Simulation summary

r2SCAN meta-GGA run on ordered Mg0.5Cd0.5 (Pmma) finished: compression modulus = 51 GPa
r2SCAN meta-GGA run on GaLiPdBa (R3m) finished: compression modulus = 42 GPa